Computed values

Compound	Symmetry	System	Theory	Remark	Result
(10-10)-oriented CuAu<sub>2</sub>Sr surface	#166	t<sub>film</sub> = 7.7 Å	DFT (PBEsol)	doubtful	DOS within ~0.2 eV of E<sub>F</sub> 0.304 states/eV per atom
Zn<sub>4</sub>Ca<sub>5</sub>Ge	-	(110)-oriented film, ~10 Å thick, indexed on the ordered crystal's axes, outermost Ca replaced by Mg	hybrid DFT (HSE06)	-	DOS within ~0.2 eV of E<sub>F</sub> 0.407 states/eV per atom
(100)-oriented NbTiO<sub>4</sub> surface	#51	t<sub>film</sub> = 7.8 Å	N12	-	DOS within ~0.2 eV of E<sub>F</sub> 0.398 states/eV per atom; spin polarisation near the Fermi level 55.85 %; maximum spin magnetic moment on a single atom 0.674 μB
(0001)-oriented Pd<sub>6</sub>La<sub>2</sub>P surface	#166	t<sub>film</sub> = 5.7 Å	DFT (PBEsol)	-	DOS within ~0.2 eV of E<sub>F</sub> 0.452 states/eV per atom
(100)-oriented Sn<sub>2</sub>InAu<sub>8</sub> surface	#12	t<sub>film</sub> = 7.4 Å	hybrid DFT (HSE06)	-	DOS within ~0.2 eV of E<sub>F</sub> 0.313 states/eV per atom
(11-20)-oriented Ag<sub>2</sub>Pd<sub>7</sub> surface	#162	t<sub>film</sub> = 9.6 Å	DFT (PBEsol)	doubtful	DOS within ~0.2 eV of E<sub>F</sub> 1.420 states/eV per atom
AgIn8	I4/mmm	(110) surface, 13.9 Å film	DFT (r2SCAN)	-	DOS within ~0.2 eV of E<sub>F</sub> 0.406 states/eV per atom
Pt<sub>4</sub>Co	-	(10-11)-oriented film, t<sub>film</sub> ≈ 7 Å, surface ∥ parent {733}_cubic, outermost Pt → Pd	DFT (PBEsol)	-	DOS within ~0.2 eV of E<sub>F</sub> 1.461 states/eV per atom; spin polarisation near the Fermi level -17.76 %; maximum spin magnetic moment on a single atom 2.046 μB
Pt<sub>2</sub>BaSb<sub>2</sub>	#12	-	DFT (r2SCAN)	-	DOS within ~0.2 eV of E<sub>F</sub> 0.542 states/eV per atom
(110)-oriented CuZr<sub>4</sub>Sc surface	#123	t<sub>film</sub> = 8.9 Å	DFT (PBEsol)	-	DOS within ~0.2 eV of E<sub>F</sub> 1.445 states/eV per atom
(110)-oriented MnNb<sub>4</sub>Ta<sub>3</sub> surface	#123	t<sub>film</sub> = 11.3 Å	r2SCAN+rVV10	-	DOS within ~0.2 eV of E<sub>F</sub> 1.100 states/eV per atom
(110)-oriented Al<sub>2</sub>AgV surface	#123	t<sub>film</sub> = 9.7 Å	hybrid DFT (HSE06)	-	DOS within ~0.2 eV of E<sub>F</sub> 0.260 states/eV per atom
CuNiLa<sub>2</sub>Ge<sub>2</sub>	#187	-	r2SCAN+rVV10	-	DOS within ~0.2 eV of E<sub>F</sub> 0.566 states/eV per atom
Al<sub>2</sub>CuNi	#225	-	DFT (PBEsol)	-	DOS within ~0.2 eV of E<sub>F</sub> 0.223 states/eV per atom; average electron speed at the Fermi level 10.52 10⁵ m/s; isotropic shear modulus μ (Hill approximation) 66.49 GPa; VRH Young's modulus 174.4 GPa; elastic modulus C<sub>11</sub> 191.8 GPa; elastic modulus C<sub>12</sub> 136.0 GPa
Zr2RuGe2	P4/mbm	(100) surface, 6.4 Å film	r2SCAN+D3(BJ)	-	DOS within ~0.2 eV of E<sub>F</sub> 0.657 states/eV per atom
Pd<sub>4</sub>Si	-	(101)-oriented film, approximately 9 Å thick, with Pt on the outermost Pd sites	HSEsol	-	DOS within ~0.2 eV of E<sub>F</sub> 0.305 states/eV per atom
ordered TaW<sub>0.5</sub>Mo<sub>0.5</sub>P<sub>2</sub>	#187	-	hybrid DFT (HSE06)	-	DOS within ~0.2 eV of E<sub>F</sub> 0.381 states/eV per atom
Sn<sub>3</sub>Co<sub>2</sub>Y<sub>3</sub>	#12	-	hybrid DFT (HSE06)	-	DOS within ~0.2 eV of E<sub>F</sub> 0.457 states/eV per atom
Cu<sub>2</sub>LaMg	#194	-	r2SCAN+SOC	-	DOS within ~0.2 eV of E<sub>F</sub> 0.714 states/eV per atom
Fe<sub>3</sub>V<sub>2</sub>Ta	#123	-	mBEEF	-	DOS within ~0.2 eV of E<sub>F</sub> 0.604 states/eV per atom
(11-20)-oriented GaAgV<sub>4</sub>C<sub>2</sub> surface	#187	t<sub>film</sub> = 7.2 Å	hybrid DFT (HSE06)	-	DOS within ~0.2 eV of E<sub>F</sub> 0.388 states/eV per atom
Sn<sub>2</sub>TaTi<sub>3</sub>	#164	-	r2SCAN+SOC	-	DOS within ~0.2 eV of E<sub>F</sub> 0.715 states/eV per atom
(11-20)-oriented VTi<sub>2</sub>WC<sub>4</sub> surface	#160	t<sub>film</sub> = 6.0 Å	SOGGA	-	DOS within ~0.2 eV of E<sub>F</sub> 0.495 states/eV per atom
(001)-oriented Pd<sub>3</sub>Pt<sub>2</sub>Fe<sub>4</sub> surface	#12	t<sub>film</sub> = 15.3 Å	DFT (PBEsol)	-	DOS within ~0.2 eV of E<sub>F</sub> 0.806 states/eV per atom; spin polarisation near the Fermi level -53.95 %; maximum spin magnetic moment on a single atom 3.135 μB
TiNbMo2	Fm-3m	(110) surface, 4.5 Å film	DFT (PBEsol)	-	DOS within ~0.2 eV of E<sub>F</sub> 1.414 states/eV per atom
(11-20)-oriented Sn<sub>3</sub>Cu<sub>2</sub>Au surface	#148	t<sub>film</sub> = 7.3 Å	HSEsol	-	DOS within ~0.2 eV of E<sub>F</sub> 0.425 states/eV per atom
(110)-oriented AlMo<sub>4</sub>Nb<sub>5</sub> surface	#123	t<sub>film</sub> = 6.9 Å	DFT (PBEsol)	-	DOS within ~0.2 eV of E<sub>F</sub> 1.007 states/eV per atom
SnInAu<sub>2</sub>	-	(100)-oriented film, ~8 Å thick ({11-20} of the parent hexagonal lattice)	DFT (r2SCAN)	doubtful	DOS within ~0.2 eV of E<sub>F</sub> 0.428 states/eV per atom
(001)-oriented Ga<sub>2</sub>PtZr surface	#62	t<sub>film</sub> = 19.7 Å	DFT (PBEsol)	-	DOS within ~0.2 eV of E<sub>F</sub> 0.387 states/eV per atom
TaW3	Immm	(010) surface, 9.0 Å film	HISS+SOC	-	DOS within ~0.2 eV of E<sub>F</sub> 0.455 states/eV per atom
(10-10)-oriented IrScY surface	#189	t<sub>film</sub> = 18.3 Å	DFT (PBEsol)	-	DOS within ~0.2 eV of E<sub>F</sub> 1.117 states/eV per atom
Ir2CoGe4	C2/m	(110) surface, 9.8 Å film	HISS+SOC	-	DOS within ~0.2 eV of E<sub>F</sub> 0.369 states/eV per atom